First-principles data

Calculations on orthorhombic As2Ca2Zn (Cmc21, No. 36) (T/K = 300) with r2SCAN yield a median group velocity of heat-carrying phonons along the direction of highest thermal conductivity of 2.1 km/s and a κ-weighted median phonon lifetime for transport along the most conductive direction of 7.6 ps.
Calculations on electrons in the conduction band of rhombohedral Bi2S3 (R-3c, No. 167) with r²SCAN with spin–orbit coupling (remark: The undoped crystal's own electrons and holes change the coefficient by 10 μV/K or more up to 10¹⁸ per cm³ at 600 K and up to 10¹⁹ at 900 K, and the second set's often at heavier doping and lower temperature too. Those values, of which some even have their sign reversed, hang on the gap, and on giving electrons and holes the same relaxation time. r2SCAN usually makes a gap too narrow. HSE06 gives these bands a gap of 0.86 eV) yield a S (300 K, doping 1e+18 cm⁻³) of -616 μV K⁻¹, a S (300 K, doping 1e+19 cm⁻³) of -418 μV K⁻¹, a S (300 K, doping 1e+20 cm⁻³) of -226 μV K⁻¹ and a S (300 K, doping 1e+21 cm⁻³) of -71 μV K⁻¹.
With r2SCAN, we obtain for monoclinic B4CuO10Y2 (P21/c, No. 14) (remark: without LO-TO splitting) a top zone-centre optical mode of 1118 1/cm.
Calculations on KSnAsS5 (Pbam) (at 300 K) with r²SCAN+rVV10 yield a percentage ratio of third-order to harmonic forces under classical thermal sampling of 18, a four-phonon percentage of the total scattering rate of heat-carrying phonons of 26 and a percentage of lattice thermal conductivity from wave-like tunnelling of 31.